DFT results

compound & space group & case & functional & result \\
\hline
Li$_{2}$RhIn & F$\bar{4}$3m & - & DFT (PBEsol) & N(E) within ~0.2 eV of E$_{F}$ 0.354 states/eV per atom; mean carrier speed at the Fermi energy 7.599 10⁵ m/s; intraband plasma frequency ω$_{p}$ (isotropic average) 6.117 eV; (ρλ)_avg over directions 10.56 10⁻¹⁶ Ω m² \\
Co3Ni4Ag & P2/m & on the lattice of Co3Ni4Cu & DFT (PBE) & N(E) within ~0.2 eV of E$_{F}$ 1.196 states/eV per atom; spin polarization near the Fermi level -74.26 %; largest on-site spin moment 1.780 μ_B \\
Pt2TiCu9 & P4/mmm & - & PW91 & N(E) within ~0.4 eV of E$_{F}$ 0.609 states/eV per atom \\
VCrSe$_{2}$ & C2/m & -1.2% uniaxial strain along [010] & DFT (PBE) & N(E) within ~0.4 eV of E$_{F}$ 0.642 states/eV per atom; largest on-site spin moment 3.408 μ_B; E$_{strain}$ 0.845 meV/atom; uniaxial stress (tension positive) -1.046 GPa \\
Ag$_{2}$As$_{2}$S$_{3}$Te$_{3}$ & Cm & - & DFT (PBE) & volume per atom 30.8 Å3/atom \\
NbVO4 & Pmn21 & +1.5% uniaxial strain along [010] & r2SCAN+rVV10 & theoretical band gap 0.00 eV \\
ReO3-type tungstia & - & +1% biaxial strain in the (001) plane & DFT (PBE) & wavenumber of the lowest-lying optical phonon at the Brillouin zone centre (negative if imaginary) -326.6 1/cm \\
CoNi$_{2}$Cu & R3m & - & DFT (PBEsol) & net magnetic moment μ 0.70 μB per atom \\